DFT results

1. amorphous Si3N4 with 4.3 F and 4.3 NH per nm², methoxo(methyl)bis(methylcyclopentadienyl)hafnium adsorbed, 1.16 nm² cell, gas at 10 Pa: transition-state theory on rev-vdW-DF2//r²SCAN+rVV10 (remark: not checked against measurements; one patch of a glass that a learned potential made; the slab has a lower form) log10 of the fractional coverage of physisorbed or chemisorbed intact molecules in equilibrium with the gas at 250 °C, not counting reactions -7.3
2. bare Cu(111) surface, HfCl4 adsorbed on a full inhibitor layer of butanoic acid (bound by nPrCOOH → C4H7O2* + ½ H2; 6.1 per nm²), less one molecule per cell,, surface cell area 1.48 nm², p = 10 Pa: transition-state theory on optB88-vdW//r²SCAN+rVV10 (remark: not checked against measurements; it binds more strongly between the inhibitors; rates may be too high at low temperature; with estimated vibrations) log10 of the fractional coverage of physisorbed or chemisorbed intact molecules in equilibrium with the gas at 250 °C, not counting reactions -9.0
3. amorphous RuO2 film on Ru(0001) bearing 3.8 OH/nm² (model of the native oxide on Ru), dimethylbis(methylcyclopentadienyl)hafnium adsorbed, surface cell area 1.57 nm², p = 10 Pa: transition-state theory on r²SCAN+rVV10 (remark: not checked against measurements; one patch of a glass that a learned potential made) log10 of the fractional coverage of physisorbed or chemisorbed intact molecules in equilibrium with the gas at 250 °C, not counting reactions -2.2
4. bare Ru(0001) surface, bis(cyclopentadienyl)cobalt adsorbed on a full inhibitor layer of aniline (bound by aniline → C6H6N* + ½ H2; 1.9 per nm²), less one molecule per cell,, surface cell area 1.57 nm², p = 10 Pa: transition-state theory on optB88-vdW//r²SCAN+rVV10 (remark: not checked against measurements; with estimated vibrations) log10 of the fractional coverage of physisorbed or chemisorbed intact molecules in equilibrium with the gas at 250 °C, not counting reactions -1.2
5. amorphous HfO2 with 6.7 OH per nm², H2O adsorbed on a full inhibitor layer of 2,2,6,6-tetramethyl-3,5-heptanedione (enol) (bound by Hthd + OH* → C11H19O2* + H2O; 1.7 per nm²), 1.19 nm² cell, gas at 10 Pa: transition-state theory on r²SCAN+rVV10 (remark: this method missed its lab check on layers' densities and losses; one patch of a glass that a learned potential made) log10 of the fractional coverage of physisorbed or chemisorbed intact molecules in equilibrium with the gas at 250 °C, not counting reactions -2.0
6. TiN(111) terminated by a full O overlayer where the next N plane would sit, with one H per three O, (1,3-cyclohexadiene)(p-cymene)ruthenium adsorbed, surface cell area 0.93 nm², p = 10 Pa: transition-state theory on optB88-vdW//r²SCAN+rVV10 (remark: not checked against measurements; crowded by its periodic images) log10 of the fractional coverage of physisorbed or chemisorbed intact molecules in equilibrium with the gas at 250 °C, not counting reactions -0.8
7. bare W(110) surface, tetrakis(dimethylamido)hafnium adsorbed on a full inhibitor layer of phenol (bound by phenol → C6H5O* + ½ H2; 2.7 per nm²), less one molecule per cell,, surface cell area 1.48 nm², p = 10 Pa: transition-state theory on optB88-vdW//r²SCAN+rVV10 (remark: not checked against measurements; its electronic state is in doubt; with estimated vibrations) log10 of the fractional coverage of physisorbed or chemisorbed intact molecules in equilibrium with the gas at 250 °C, not counting reactions -5.1
8. non-crystalline SiO2 with 4.1 surface OH groups per square nanometer, tris(tert-butoxy)(hydroxy)silane adsorbed on a full inhibitor layer of (dimethylamino)trimethylsilane (bound by SiMe3(NMe2) + H* → SiC3H9* + C2H7N; 2.8 per nm²), less one molecule per cell,, surface cell area 1.45 nm², p = 10 Pa: transition-state theory on optB88-vdW//r²SCAN+rVV10 (remark: not checked against measurements; one patch of a glass that a learned potential made; the slab has a lower form; with estimated vibrations) log10 of the fractional coverage of physisorbed or chemisorbed intact molecules in equilibrium with the gas at 250 °C, not counting reactions -4.1